According to LDA, the (001) facet of Co (cobalt) (Fm-3m) (t<sub>film</sub> = 19.1 Å) (remark: doubtful: it includes the strain energy of another functional's geometry) has an E<sub>surf</sub> of 3.16 J/m2. Experiment gives Co (Fm-3m) a mean surface energy of 1.95 J/m² (solid-vapour, near melting point).
At the PET-OMAD-S (machine-learned potential) level, a Pt<sub>2</sub>AuAg(010) slab (C2/m) (t<sub>film</sub> = 5.6 Å) shows an E<sub>surf</sub> of 1.76 J/m2.
According to PBE, a NiAg<sub>3</sub>(111) slab (Pm-3m) (t<sub>film</sub> = 9.0 Å) (remark: doubtful: it includes the strain energy of another functional's geometry) has an E<sub>surf</sub> of 0.89 J/m2.
At the PBE+D2 level, an Ag<sub>2</sub>PdO<sub>2</sub>(100) slab (Immm) (t<sub>film</sub> = 9.2 Å) (remark: doubtful: it includes the strain energy of another functional's geometry) shows an E<sub>surf</sub> of 1.59 J/m2.
At the PBEsol level, a delafossite PdCoO<sub>2</sub>(11-20) slab (t<sub>film</sub> = 7.2 Å) (remark: doubtful: it includes the strain energy of another functional's geometry) shows an E<sub>surf</sub> of 1.74 J/m2.
At the PBEsol level, a TiNiSi<sub>4</sub>(11-20) slab (R-3m) (t<sub>film</sub> = 3.6 Å) shows an E<sub>surf</sub> of 1.64 J/m2.
At the MACE-MPA-0 (machine-learned potential) level, the (010) facet of mattagamite (cobalt ditelluride) (t<sub>film</sub> = 9.4 Å) shows an E<sub>surf</sub> of 0.34 J/m2.
At the r2SCAN level, the (110) surface of TiAu4 (I4/m) (13.7 Å film) shows an E<sub>surf</sub> of 1.27 J/m2.
According to EAM (force field), a CoCu<sub>3</sub>(110) slab (Fm-3m) (t<sub>film</sub> = 4.1 Å) has an E<sub>surf</sub> of 1.58 J/m2.
According to r2SCAN, a tetragonal tungsten disilicide(001) slab (I4/mmm) (t<sub>film</sub> = 7.8 Å) (remark: doubtful: it includes the strain energy of another functional's geometry) has an E<sub>surf</sub> of 2.59 J/m2.
At the PET-MAD-S 1.6 (machine-learned potential) level, a PdAuSn<sub>8</sub>(010) slab (C222) (t<sub>film</sub> = 5.8 Å) shows an E<sub>surf</sub> of 0.34 J/m2.
According to PBE, a RbBa<sub>2</sub>PCl<sub>2</sub>(11-20) slab (P-6m2) (t<sub>film</sub> = 8.9 Å) (remark: doubtful: it includes the strain energy of another functional's geometry) has an E<sub>surf</sub> of 0.40 J/m2.
At the PBE level, the (11-20) surface of LaAgO2 (R-3m) (5.8 Å film) shows an E<sub>surf</sub> of 0.70 J/m2.
According to PBE, the (111) surface of Cu (Fm-3m) (10.3 Å film) (remark: doubtful: it includes the strain energy of another functional's geometry) has an E<sub>surf</sub> of 1.47 J/m2. As measured, Cu (Fm-3m) has a mean surface energy of 1.65 J/m² (solid-vapour).
According to r2SCAN, a Hf<sub>3</sub>C<sub>2</sub>N(001) slab (I4/mmm) (t<sub>film</sub> = 20.6 Å) (remark: doubtful: it includes the strain energy of another functional's geometry) has an E<sub>surf</sub> of 1.96 J/m2.
At the PBE level, a Ga<sub>2</sub>AlAs<sub>3</sub>(100) slab (I-4m2) (t<sub>film</sub> = 8.1 Å) shows an E<sub>surf</sub> of 0.61 J/m2.